When Rb31BaLaTi7O32 (space group P1) is calculated with r2SCANh, the density is 4.01 g/cm³ and the energy above competing phases is 13 meV/atom.

We ran r2SCAN meta-GGA on ScZr4N (space group C2/c) and found that its density is 5.83 g/cm³, its energy above competing phases is 69 meV/atom, its cohesive energy is 5.92 eV/atom and its states at Fermi level is 0.87 per eV per atom.

We ran r2SCAN meta-GGA on MgMo6Se8 (space group P-1) and found that its density is 6.46 g/cm³, its energy above competing phases is 17 meV/atom, its cohesive energy is 4.42 eV/atom and its states at Fermi level is 0.35 per eV per atom.

When YAl3S6 (space group P4/ncc) is calculated with r2SCAN meta-GGA, the density is 2.63 g/cm³, the energy above competing phases is 47 meV/atom and the cohesive energy is 4.76 eV/atom.

When KBaPdTaO6 (space group R3m) is calculated with r2SCAN+rVV10, the density is 7.24 g/cm³ and the cohesive energy is 5.58 eV/atom.

When Ba2La14Al4O5Te2 (space group I4/mmm) is calculated with r2SCAN+rVV10, the density is 6.10 g/cm³, the energy above competing phases is 45 meV/atom, the cohesive energy is 5.23 eV/atom and the states at Fermi level is 0.69 per eV per atom.

When MgNiSi (space group P4/nmm) is calculated with r2SCAN meta-GGA, the density is 4.13 g/cm³, the energy above competing phases is 45 meV/atom, the cohesive energy is 4.06 eV/atom and the states at Fermi level is 0.49 per eV per atom.

When Ti6O7 (space group Fm-3m) is calculated with r2SCAN meta-GGA, the density is 4.89 g/cm³, the cohesive energy is 6.59 eV/atom and the states at Fermi level is 0.345 per eV per atom.